First-principles data

[r2SCAN meta-GGA] Mg2NiAuN (P4/mmm, no. 123): bulk modulus = 117 GPa
[r2SCAN meta-GGA] Na2GaAs2 (C2/m, no. 12): product of resistivity and electron mean free path along the least favourable axis = 444 ×10⁻¹⁶ Ω m²